## interstitial hydrogen near the interface between amorphous HfO2 and the underlying amorphous SiO2, 0.8 Å into the amorphous HfO2 from interface 1, bonded to 1 O at charge +1, bonded to 2 Hf at charge -1
r2SCAN results
remark: one site in one model; shallow levels aren't counted
equilibrium charge state for EF = E_VBM of a-HfO2: 1 e
stable charge state at the CBM of amorphous HfO2: -1 e

## interstitial hydrogen near the interface between amorphous HfO2 and the underlying amorphous Al2O3, 1.0 Å into the amorphous Al2O3 from interface 1, bonded to 1 O at charge +1, bonded to 1 Al + 1 Hf at charge -1
HSE06 results
remark: one site in one model; shallow levels aren't counted
equilibrium charge state for EF = E_VBM of a-HfO2: 1 e
stable charge state at the CBM of amorphous HfO2: -1 e